At the RPA@r2SCAN level, carbon disulfide (CS₂) (P6₃/mmc) shows a total-energy difference E − E_Cmce of 1563 meV per atom. According to PBEsol+SOC, FeSi2 (Fm-3m) (remark: doubtful: it includes the strain energy of another functional's geometry) has a total-energy difference E − E_Cmce of 184.8 meV per atom.